Calculated properties

a mean-field microkinetic model on RPBE//rev-vdW-DF2 (worse than guessing on published processes) run on AB-type thermal ALD of Rh on the Rh(211) substrate with Rh(acac)(cod) (A) and NH3 (B), doses: 10 Pa for 2 s then 100 Pa for 10 s, with 5 s purges, acac: acetylacetonate, cod: 1,5-cyclooctadiene (remark: this model missed its lab check; every site acts as a step edge in the model; the precursor already loosens a ligand as it lands; the model has no sink for the precursor's carbon, so any that stays limits growth; no growth of Rh; that may be false, as this functional puts deposition too far uphill) finished: net GPC (Rh, 300 °C) = 0.015 atoms/nm², net GPC (Rh, 400 °C) = 0.085 atoms/nm²
a mean-field microkinetic model on r2SCAN+rVV10//rev-vdW-DF2 (worse than guessing on published processes) run on thermal atomic layer deposition of RhAl from Rh(CH2CHCH2)(CO)2, followed by Al(CH3)3 and then H2, on the mixed Al/Rh-terminated RhAl(110) surface, doses: 10 Pa for 2 s then 100 Pa for 10 s then 100 Pa for 10 s, with 5 s purges (remark: this model missed its lab check; the model has no sink for the precursor's carbon, so any that stays limits growth; self-limited growth, off the film's composition) finished: net GPC (Rh, 100 °C) = 0.22 atoms/nm²